DFT results

Formula, Symmetry, Case, Functional, Remark, Result
4H-SiC, -, "vacancy-O pair (Vac_Si–O_C), 4H polytype, charge 0, spin 1, on the hexagonal site of C and the quasi-cubic site of Si, about Cs symmetry, nucleus: Si with 4 C at 1.82 to 1.92 Å, 3.67 Å from the atom with the most spin", PBEsol on HSE06 geometries, -, atomic spin population (Voronoi partitioning) 0.006 electrons
β-Si3N4, P63/m, "Ge on Si's site next to a vacancy of N, charge -2, spin 1/2, on the N site with 3 Si at a mean 1.74 Å, about Cs symmetry, nucleus: Si with 4 N at 1.72 to 1.75 Å, 5.16 Å from the atom with the most spin, mean of 2 alike", DD-PBE0 on HSE06 geometries, -, atomic spin population (Voronoi partitioning) 0.007 electrons
Si, -, "Nb interstitial, charge +2, spin 3/2, about Td symmetry, nucleus: Si with 4 Si at 2.34 to 2.44 Å and 1 Nb at 2.49 Å, 2.49 Å from the atom with the most spin, mean of 4 alike", r2SCAN on HSE06 geometries, sensitive to the k-mesh, atomic spin population (Voronoi partitioning) 0.061 electrons
HfO2, Pca21, "vacancy of O, charge -1, spin 1/2, on the O site with 4 Hf at a mean 2.18 Å, about C1 symmetry, nucleus: Hf with 6 O at 2.04 to 2.23 Å, 3.38 Å from the atom with the most spin", r2SCAN on HSE06 geometries, the electron may be partly the host's own, atomic spin population (Voronoi partitioning) 0.131 electrons
ordered Hf0.5Zr0.5O2, Pc, "O-H pair (O_i–H_i), polar orthorhombic phase, Hf and Zr in alternate (001) planes, charge 0, spin 1/2, about C1 symmetry, nucleus: Hf with 8 O at 2.10 to 2.64 Å, 2.13 Å from the atom with the most spin", r2SCAN on HSE06 geometries, this charge is never the stable one, atomic spin population (Voronoi partitioning) -0.002 electrons
zinc-blende SiGe, F-43m, "vacancy of Si next to interstitial H, an ordered alloy, charge -1, spin 1, about C3v symmetry, nucleus: Ge with 3 Si at 2.40 to 2.43 Å and 1 H at 2.74 Å, with the most spin, mean of 3 alike", r2SCAN on HSE06 geometries, -, atomic spin population (Voronoi partitioning) 0.280 electrons
GaAs, -, "vacancy-O pair (Vac_Ga–O_As), charge -1, spin 1/2, about Cs symmetry, nucleus: As with 4 Ga at 2.45 to 2.47 Å, 4.16 Å from the atom with the most spin, mean of 2 alike, the higher in isotropic coupling's size of 2 such", PBEsol on HSE06 geometries, -, atomic spin population (Voronoi partitioning) 0.026 electrons
bixbyite In2O3, Ia-3, "interstitial F next to interstitial F, charge -1, spin 1/2, about C1 symmetry, nucleus: F with 3 In at 2.19 to 2.26 Å and 3 O at 2.45 to 2.48 Å, part of the defect, 5.3 Å from the atom with the most spin", HSE06, -, atomic spin population (Voronoi partitioning) 0.001 electrons; PAW-sphere p spin population of the atom 0.001 electrons
low quartz (SiO2), -, "Ge-C pair (Ge_Si–C_Si), charge +1, spin 1/2, about C1 symmetry, nucleus: Si with 4 O at 1.60 to 1.66 Å, 1.66 Å from the atom with the most spin", r2SCAN on HSE06 geometries, -, atomic spin population (Voronoi partitioning) -0.008 electrons
MgO, Fm-3m, "P on O's site, charge +2, spin 1/2, about C2 symmetry, nucleus: P with 1 O at 1.74 Å and 4 Mg at 2.24 to 2.41 Å, part of the defect and with the most spin", DD-PBE0 on HSE06 geometries, this charge is never the stable one, atomic spin population (Voronoi partitioning) 0.589 electrons
AlN, -, "vacancy-O pair (Vac_N–O_N), charge -1, spin 1/2, about Cs symmetry, nucleus: Al with 4 N at 1.88 to 1.91 Å, 3.44 Å from the atom with the most spin, mean of 2 alike", PBEsol on HSE06 geometries, -, atomic spin population (Voronoi partitioning) 0.006 electrons
HfSiO4, I41/amd, "vacancy of O next to a vacancy of O, charge -3, spin 1/2, about C1 symmetry, nucleus: Hf with 6 O at 2.11 to 2.68 Å and 1 Hf at 3.06 Å, 3.06 Å from the atom with the most spin", DD-PBE0 on HSE06 geometries, -, atomic spin population (Voronoi partitioning) 0.206 electrons